First-principles data

CsCaHCl2 (space group P4/mmm) | PBEsol | elastic tensor component C$_{44}$ 15.51 GPa | Poisson's ratio from the Hill-averaged bulk and shear moduli 0.249 | longitudinal wave velocity of the polycrystalline aggregate 3.998 km/s | polycrystalline transverse sound velocity 2.310 km/s | θ$_{D}$^el 256.0 K
tetragonal WNi$_{3}$Zn$_{2}$ (space group #123) | MACE-MPA-0 (machine-learned potential) | elastic tensor component C$_{44}$ 111.4 GPa | Poisson's ratio from the Hill-averaged bulk and shear moduli 0.320 | longitudinal wave velocity of the polycrystalline aggregate 4.952 km/s | polycrystalline transverse sound velocity 2.550 km/s | θ$_{D}$^el 366.5 K
tetragonal CaCu$_{2}$Al$_{2}$ (space group #129) | PET-OMAD-S (machine-learned potential) | elastic tensor component C$_{44}$ 11.97 GPa | Poisson's ratio from the Hill-averaged bulk and shear moduli 0.379 | longitudinal wave velocity of the polycrystalline aggregate 4.819 km/s | polycrystalline transverse sound velocity 2.126 km/s | θ$_{D}$^el 275.4 K
trigonal Ga$_{6}$P$_{5}$As (space group #157) | PET-MAD-S 1.6+D3(BJ) (machine-learned potential) | elastic tensor component C$_{44}$ 40.21 GPa | Poisson's ratio from the Hill-averaged bulk and shear moduli 0.244 | hardness (Vickers, empirical estimate) 7.410 GPa | longitudinal wave velocity of the polycrystalline aggregate 5.734 km/s | polycrystalline transverse sound velocity 3.336 km/s | θ$_{D}$^el 403.7 K
HfZr3Se8 (space group R-3m) | r2SCAN+D3(BJ) | elastic tensor component C$_{44}$ 4.18 GPa | energy relative to the composition-weighted average of ZrSe$_{2}$ and HfSe$_{2}$ in their R-3m forms 0.566 meV atom⁻¹ | Poisson's ratio from the Hill-averaged bulk and shear moduli 0.278
Zr3Ti3CoSe2 (space group P-62m) | MACE-MPA-0 (machine-learned potential) | elastic tensor component C$_{44}$ 81.55 GPa | Poisson's ratio from the Hill-averaged bulk and shear moduli 0.320 | longitudinal wave velocity of the polycrystalline aggregate 5.761 km/s | polycrystalline transverse sound velocity 2.962 km/s | θ$_{D}$^el 381.5 K
tetragonal Mg$_{2}$GePbP$_{4}$ (space group #82) | MACE-MPA-0 (machine-learned potential) | elastic tensor component C$_{44}$ 25.02 GPa | Poisson's ratio from the Hill-averaged bulk and shear moduli 0.367 | longitudinal wave velocity of the polycrystalline aggregate 4.848 km/s | polycrystalline transverse sound velocity 2.222 km/s | θ$_{D}$^el 255.8 K
tetragonal Al$_{2}$SiSe (space group #122) | PET-OMAD-S+D3(BJ) (machine-learned potential) | elastic tensor component C$_{44}$ 39.35 GPa | Poisson's ratio from the Hill-averaged bulk and shear moduli 0.292 | longitudinal wave velocity of the polycrystalline aggregate 5.997 km/s | polycrystalline transverse sound velocity 3.250 km/s | θ$_{D}$^el 381.6 K
rhombohedral In$_{5}$GaNP$_{4}$As (space group #146) | PET-OMAD-S (machine-learned potential) | elastic tensor component C$_{44}$ 27.28 GPa | highest zone-center phonon frequency of the computed cell 465.2 cm⁻¹ | energy relative to the composition-weighted average of In$_{6}$NP$_{4}$As and Ga$_{6}$NP$_{4}$As in their R3 forms -13.22 meV atom⁻¹ | Poisson's ratio from the Hill-averaged bulk and shear moduli 0.302 | hardness (Vickers, empirical estimate) 4.897 GPa | longitudinal wave velocity of the polycrystalline aggregate 4.704 km/s
hexagonal Sc$_{2}$Fe$_{3}$Al (space group #194) | r2SCAN (remark: doubtful) | elastic tensor component C$_{44}$ 50.15 GPa | Poisson's ratio from the Hill-averaged bulk and shear moduli 0.241 | longitudinal wave velocity of the polycrystalline aggregate 5.986 km/s | polycrystalline transverse sound velocity 3.497 km/s | θ$_{D}$^el 465.1 K
Hf3Zr3GaBi2 (space group P-62m) | PET-OMAD-S (machine-learned potential) | elastic tensor component C$_{44}$ 62.40 GPa | highest zone-center phonon frequency of the computed cell 264.3 cm⁻¹ | energy relative to the composition-weighted average of Hf$_{6}$GaBi$_{2}$ and Zr$_{6}$GaBi$_{2}$ in their P-62m forms -39.81 meV atom⁻¹ | Poisson's ratio from the Hill-averaged bulk and shear moduli 0.293 | longitudinal wave velocity of the polycrystalline aggregate 3.934 km/s | polycrystalline transverse sound velocity 2.129 km/s
Ru2Rh2Co3 (space group R3m) | PET-OMat-S (machine-learned potential) | elastic tensor component C$_{44}$ 101.6 GPa | Poisson's ratio from the Hill-averaged bulk and shear moduli 0.245 | longitudinal wave velocity of the polycrystalline aggregate 5.779 km/s | polycrystalline transverse sound velocity 3.357 km/s | θ$_{D}$^el 473.4 K
cubic LiScPdSn (space group #216) | PBEsol | elastic tensor component C$_{44}$ 85.65 GPa | Poisson's ratio from the Hill-averaged bulk and shear moduli 0.264 | longitudinal wave velocity of the polycrystalline aggregate 5.083 km/s | polycrystalline transverse sound velocity 2.877 km/s | θ$_{D}$^el 372.5 K
InGaNAs (space group R3m) | PET-OMat-S (machine-learned potential) | elastic tensor component C$_{44}$ 25.09 GPa | Poisson's ratio from the Hill-averaged bulk and shear moduli 0.330 | hardness (Vickers, empirical estimate) 4.194 GPa | longitudinal wave velocity of the polycrystalline aggregate 4.365 km/s | polycrystalline transverse sound velocity 2.199 km/s | θ$_{D}$^el 271.5 K
tetragonal NbIr$_{2}$Rh (space group #123) | MACE-MPA-0 (machine-learned potential) | elastic tensor component C$_{44}$ 191.9 GPa | Poisson's ratio from the Hill-averaged bulk and shear moduli 0.276
trigonal Pb$_{2}$CdSe$_{2}$Te (space group #164) | MACE-MPA-0 (machine-learned potential) | elastic tensor component C$_{44}$ 21.37 GPa | Poisson's ratio from the Hill-averaged bulk and shear moduli 0.350 | longitudinal wave velocity of the polycrystalline aggregate 2.948 km/s | polycrystalline transverse sound velocity 1.415 km/s | θ$_{D}$^el 153.5 K
tetragonal Ni$_{7}$GaP$_{2}$ (space group #139) | MACE-MPA-0 (machine-learned potential) | elastic tensor component C$_{44}$ 92.71 GPa | Poisson's ratio from the Hill-averaged bulk and shear moduli 0.325 | longitudinal wave velocity of the polycrystalline aggregate 6.053 km/s | polycrystalline transverse sound velocity 3.081 km/s | θ$_{D}$^el 451.4 K
BaV2F6 (space group P-31m) | SevenNet-l3i5 (machine-learned potential) (remark: not the ground state) | elastic tensor component C$_{44}$ 26.75 GPa | Poisson's ratio from the Hill-averaged bulk and shear moduli 0.356 | longitudinal wave velocity of the polycrystalline aggregate 4.820 km/s | polycrystalline transverse sound velocity 2.279 km/s | θ$_{D}$^el 295.3 K
tetragonal Mg$_{2}$LaInSi (space group #107) | PET-OMAD-S (machine-learned potential) | elastic tensor component C$_{44}$ 32.36 GPa | Poisson's ratio from the Hill-averaged bulk and shear moduli 0.290 | longitudinal wave velocity of the polycrystalline aggregate 4.441 km/s | polycrystalline transverse sound velocity 2.415 km/s | θ$_{D}$^el 280.6 K
rhombohedral InAl$_{4}$As$_{2}$Sb$_{3}$ (space group #160) | SevenNet-0 (machine-learned potential) | elastic tensor component C$_{44}$ 16.07 GPa | Poisson's ratio from the Hill-averaged bulk and shear moduli 0.338 | hardness (Vickers, empirical estimate) 2.733 GPa
tetragonal Ni$_{2}$AuZn (space group #119) | SevenNet-l3i5 (machine-learned potential) | elastic tensor component C$_{44}$ 49.73 GPa | Poisson's ratio from the Hill-averaged bulk and shear moduli 0.387
tetragonal HfTi$_{4}$C$_{2}$N$_{3}$ (space group #107) | SevenNet-l3i5 (machine-learned potential) | elastic tensor component C$_{44}$ 144.5 GPa | Poisson's ratio from the Hill-averaged bulk and shear moduli 0.254 | longitudinal wave velocity of the polycrystalline aggregate 8.294 km/s | polycrystalline transverse sound velocity 4.764 km/s | θ$_{D}$^el 723.2 K
Zr4PtAg (space group P4/mmm) | EAM (force field) | elastic tensor component C$_{44}$ 61.03 GPa | Poisson's ratio from the Hill-averaged bulk and shear moduli 0.402 | longitudinal wave velocity of the polycrystalline aggregate 4.176 km/s | polycrystalline transverse sound velocity 1.694 km/s | θ$_{D}$^el 206.3 K
tetragonal NbW$_{2}$Si$_{6}$ (space group #139) | PET-OMat-S (machine-learned potential) | elastic tensor component C$_{44}$ 163.8 GPa | Poisson's ratio from the Hill-averaged bulk and shear moduli 0.202 | longitudinal wave velocity of the polycrystalline aggregate 6.880 km/s | polycrystalline transverse sound velocity 4.206 km/s | θ$_{D}$^el 573.2 K
tetragonal HfRuPdGa (space group #119) | PET-OMAD-S (machine-learned potential) | elastic tensor component C$_{44}$ 82.36 GPa | Poisson's ratio from the Hill-averaged bulk and shear moduli 0.351 | longitudinal wave velocity of the polycrystalline aggregate 4.608 km/s | polycrystalline transverse sound velocity 2.209 km/s | θ$_{D}$^el 297.6 K
rhombohedral Ga$_{4}$BAs$_{3}$Sb$_{2}$ (space group #160) | MACE-MPA-0 (machine-learned potential) | elastic tensor component C$_{44}$ 27.16 GPa | Poisson's ratio from the Hill-averaged bulk and shear moduli 0.288 | hardness (Vickers, empirical estimate) 4.679 GPa | longitudinal wave velocity of the polycrystalline aggregate 4.426 km/s | polycrystalline transverse sound velocity 2.417 km/s | θ$_{D}$^el 279.2 K
SrHfPt (space group P4/nmm) | SevenNet-0 (machine-learned potential) (remark: doubtful: it relaxed to a cell whose proportions differ from the given one's by over 8%) | elastic tensor component C$_{44}$ 11.92 GPa | Poisson's ratio from the Hill-averaged bulk and shear moduli 0.362 | longitudinal wave velocity of the polycrystalline aggregate 2.487 km/s | polycrystalline transverse sound velocity 1.156 km/s | θ$_{D}$^el 127.3 K
tetragonal BaMgAg$_{2}$In (space group #119) | PET-MAD-S 1.6 (machine-learned potential) | elastic tensor component C$_{44}$ 19.88 GPa | Poisson's ratio from the Hill-averaged bulk and shear moduli 0.370 | longitudinal wave velocity of the polycrystalline aggregate 3.228 km/s | polycrystalline transverse sound velocity 1.468 km/s | θ$_{D}$^el 165.5 K
rhombohedral HfZn$_{3}$Ga$_{3}$ (space group #166) | SevenNet-0 (machine-learned potential) | elastic tensor component C$_{44}$ 23.35 GPa | Poisson's ratio from the Hill-averaged bulk and shear moduli 0.329 | longitudinal wave velocity of the polycrystalline aggregate 3.886 km/s | polycrystalline transverse sound velocity 1.964 km/s | θ$_{D}$^el 248.6 K
BaIn2Ir4Sn4 (space group I-42m) | MACE-MPA-0 (machine-learned potential) | elastic tensor component C$_{44}$ 53.23 GPa | Poisson's ratio from the Hill-averaged bulk and shear moduli 0.303 | longitudinal wave velocity of the polycrystalline aggregate 4.059 km/s | polycrystalline transverse sound velocity 2.159 km/s | θ$_{D}$^el 253.8 K
tetragonal Ag$_{4}$CuZn$_{5}$ (space group #123) | PET-MAD-S 1.6 (machine-learned potential) | elastic tensor component C$_{44}$ 66.26 GPa | Poisson's ratio from the Hill-averaged bulk and shear moduli 0.372
tetragonal TiPt$_{7}$ (space group #139) | MACE-MPA-0 (machine-learned potential) | elastic tensor component C$_{44}$ 90.35 GPa | Poisson's ratio from the Hill-averaged bulk and shear moduli 0.351 | longitudinal wave velocity of the polycrystalline aggregate 4.351 km/s | polycrystalline transverse sound velocity 2.084 km/s | θ$_{D}$^el 280.2 K